DFT results

LDA predicts that a neutral molybdenum monovacancy (VMo) (site 2 of 2) in WMoS2Se2 (Pm, #6) (24 atoms per supercell, pure elements as reference) (remark: doubtful: it includes the strain energy of another functional's geometry) has a formation energy of 5.72 eV.
PBE predicts that a neutral sulfur monovacancy (VS) in rock-salt magnesium monosulfide (Fm-3m, #225) (S-rich limit, 32-atom supercell) has a formation energy of 4.16 eV.
PBEsol gives a (110)-oriented silicon(IV) oxide surface (C222_1, #20) (d_slab = 4.4 Å) an ionization potential of 8.38 eV. In experiments on SiO2 (amorphous), the ionisation energy is 9.4 eV.
r2SCAN predicts that a (11-20)-oriented Nb2CP MAX phase surface (d_slab = 8.2 Å) has a work function of 4.10 eV.